Computed values

mBEEF predicts that CaNi₂Ga₂ [P4/nmm, No. 129] has a near-Fermi-level density of states (DOS, window half-width ≈ 0.2 eV) of 0.568 states/eV per atom.
LDA predicts that a RhNi₃Si₂(010) slab [Pmc2₁, No. 26] (6.9 Å film) has a near-Fermi-level density of states (DOS, window half-width ≈ 0.2 eV) of 0.405 states/eV per atom.
r²SCAN predicts that a (010)-oriented film of AgAuCuSn (about 9 Å thick (on the ordered crystal's own axes)) has a near-Fermi-level density of states (DOS, window half-width ≈ 0.2 eV) of 0.303 states/eV per atom.
r²SCAN predicts that a (001)-oriented film of YPt₄Ge (about 14 Å thick (on the ordered crystal's own axes), with Sc for the outermost Y) has a near-Fermi-level density of states (DOS, window half-width ≈ 0.2 eV) of 0.404 states/eV per atom.
r²SCAN predicts that an Y₃Co₂Sn₃(010) slab [C2/m, No. 12] (8.6 Å film) has a near-Fermi-level density of states (DOS, window half-width ≈ 0.2 eV) of 0.789 states/eV per atom.
HSE gives a (112̄0)-oriented film of Pt₂NiAg (about 8 Å thick, with Cu for the outermost Ag) a near-Fermi-level density of states (DOS, window half-width ≈ 0.2 eV) of 0.311 states/eV per atom, an electron spin polarization in an energy window around E_F of -27.40 % and a largest single-site spin moment (m_max) of 1.423 μ_B.
GGA-PBEsol gives TiHfNbC₃ [I4mm, No. 107] a near-Fermi-level density of states (DOS, window half-width ≈ 0.2 eV) of 0.263 states/eV per atom.
GGA-PBEsol gives a RhCo₃(110) slab [P4/mmm, No. 123] (3.6 Å film) a near-Fermi-level density of states (DOS, window half-width ≈ 0.2 eV) of 1.411 states/eV per atom, an electron spin polarization in an energy window around E_F of -43.26 % and a largest single-site spin moment (m_max) of 1.832 μ_B.
GGA-PBEsol predicts that Dy₂Pd₂Cd [P4/mbm, No. 127] has a near-Fermi-level density of states (DOS, window half-width ≈ 0.2 eV) of 3.109 states/eV per atom, an electron spin polarization in an energy window around E_F of -83.78 % and a largest single-site spin moment (m_max) of 4.616 μ_B.
SCAN+rVV10 predicts that a (110)-oriented film of TiTaMnIr (about 9 Å thick) has a near-Fermi-level density of states (DOS, window half-width ≈ 0.2 eV) of 0.611 states/eV per atom and an electron spin polarization in an energy window around E_F of -32.54 %.
HSE gives a (100)-oriented film of Ir₈Rh (about 8 Å thick ({110} on the underlying cubic axes)) a near-Fermi-level density of states (DOS, window half-width ≈ 0.2 eV) of 0.882 states/eV per atom.
GGA-PBEsol gives the (100) surface of CaMgCu [P4/nmm] (8.5 Å film) a near-Fermi-level density of states (DOS, window half-width ≈ 0.2 eV) of 0.584 states/eV per atom.